Computed values

Compound & Symmetry & System & Theory & Volume [Å³ per atom] \\
\hline
Ga4Al4TeSe7 & P3m1 & +1% uniaxial strain along [11-20] & r2SCAN+D3(BJ) & 25.6 \\
Al1 In1 O6 W1 & P312 & +2% biaxial strain in the (10-10) plane & BEEF-vdW & 11.2 \\
intermetallic V$_{4}$CrFe & P4/mmm & under biaxial strain of +1% in the (001) plane & DFT (PBEsol) & 12.2 \\
intermetallic Ta$_{4}$Cu$_{2}$Ni & Cmmm & - & DFT (LDA) & 14.4 \\